First-principles data

Ba3 O9 Sn1 Ti2 in Cmm2
functional: PBE
remark: doubtful
hole effective mass mh* harmonically averaged over directions: 1.104 m_e

In2 Zn1 in I4/mcm, under uniaxial strain of +2.4% in the [001] direction
functional: AM05
electronic density of states near the Fermi level (within about 0.2 eV): 0.359 states/eV per atom

Nb1 S2 in P-3m1, (0001) biaxial strain, ε = +3%
functional: PBE+D3(BJ)
strain component in the direction normal to (0001): -1.168 %

N8 Si3 Sn3 in R3
functional: mBJ
remark: doubtful
hole effective mass mh* harmonically averaged over directions: 1.941 m_e

MgZn5O6 in R3, -1% biaxial strain in the (0001) plane
functional: PBE
hole effective mass mh* harmonically averaged over directions: 0.596 m_e
E_strain: 1.710 meV/atom
avg. in-plane stress (+ = tension): -2.095 GPa

Se4 Ti1 Zr1 in P2/m, (100) plane strained biaxially by +1%, remaining dimensions unchanged
functional: PBE+D3(BJ)
remark: doubtful
electronic density of states near the Fermi level (within about 0.2 eV): 0.200 states/eV per atom

rorisite (CaFCl)
functional: LDA
electron band mass: 0.68 m_e

Mo3 N4 Ta3 in P4mm
functional: r2SCAN
remark: without LO-TO splitting
highest phonon wavenumber at q = 0 (without LO–TO splitting): 613 cm⁻¹